Computed values

According to DFT-PBEsol, tetragonal Co4 Cr1 (I4/m) (remark: doubtful) has a formation enthalpy of 0.05 eV atom⁻¹.

According to DFT (r2SCAN), IrCo2Ni (P4/mmm) has a formation enthalpy of -0.02 eV atom⁻¹.

At the r2SCAN+D3(BJ)-ATM level, Ga6P5As (C2) shows a formation enthalpy of -0.51 eV atom⁻¹.

At the DFT (r2SCAN) level, tetragonal Mo5 Ta3 (I4/mmm) shows a formation enthalpy of -0.17 eV atom⁻¹.

According to SevenNet-l3i5 (machine-learned potential), monoclinic Hf1 Ni2 Ti1 (P2_1/m) has a formation enthalpy of -0.51 eV atom⁻¹.

At the DFT-PBEsol level, Mg4Pt5Al (P4/mmm) shows a formation enthalpy of -0.87 eV atom⁻¹.

At the SevenNet-0 (machine-learned potential) level, La2Sc2O4SeS (Amm2) shows a formation enthalpy of -3.02 eV atom⁻¹.

According to hybrid DFT (HSE06), tetragonal Pt7 V1 (I4/mmm) (remark: doubtful: it includes the strain energy of another functional's geometry) has a formation enthalpy of -0.38 eV atom⁻¹.